crystal  system  functional  remark  dissociation energy at 0 K [eV]
gas-phase dissociation SeH(NEtMe)⁺ → Se(NEtMe) + H⁺  -  ωB97M-V//ωB97X-D3(BJ)  not checked against measurements; the ion is at best metastable  8.57
gas-phase dissociation MoCl5(NMe3)⁻ → MoCl5⁻ + NMe3  -  ωB97M-V//ωB97X-D3(BJ)  not checked against measurements; far from the other functionals  0.67
the gas-phase dissociation BH2(AsH3)⁻ (rearranged) → BH(AsH3)⁻ (rearranged) + H  -  ωB97M-V//ωB97X-D3(BJ)  not checked against measurements  4.02
gas-phase dissociation GaH2(OSiMe3)⁺ → GaH2 + OSiMe3⁺ (rearranged)  -  ωB97M-V//ωB97X-D3(BJ)  not checked against measurements  1.75
gas-phase dissociation MoCpCl(CO)2⁻ → MoCp(CO)2 + Cl⁻  -  ωB97M-V//ωB97X-D3(BJ)  not checked against measurements  2.49
AlHF2⁻(g) → AlHF⁻(g) + F(g)  -  ωB97M-V//ωB97X-D3(BJ)  not checked against measurements  5.81
gas-phase unimolecular decomposition of the Fe(CO)4(OH2) cation to the Fe(CO)4 cation and neutral H2O  -  ωB97M-V//ωB97X-D3(BJ)  not checked against measurements; the double hybrid and the other functionals disagree; a ground state's spin is unsure  0.86
loss of neutral NCO from SiF(NCO)⁻ to form SiF⁻ in the gas phase  -  ωB97M-V//ωB97X-D3(BJ)  not checked against measurements  4.91
formation of the H⁺ fragment ion from gaseous ZnH(OH)⁺ by neutral loss of Zn(OH)  -  ωB97M-V//ωB97X-D3(BJ)  not checked against measurements  6.34
gas-phase dissociation Ni(CO)2(CNMe)⁺ → Ni(CO)2 + CNMe⁺  CNMe: methyl isocyanide  ωB97M-V//ωB97X-D3(BJ)  not checked against measurements; the double hybrid and the other functionals disagree  6.35
gas-phase dissociation SnH(OMe)3⁻ → Sn(OMe)3⁻ + H  -  ωB97M-V//ωB97X-D3(BJ)  not checked against measurements  0.56
gas-phase dissociation SiCpH3⁺ → SiH3⁺ + Cp  -  ωB97M-V//ωB97X-D3(BJ)  not checked against measurements  2.84